CoCrN2 in I-42d, no. 122 was studied in HSE06 hybrid DFT, where its calculated energy band gap equals 0.00 eV.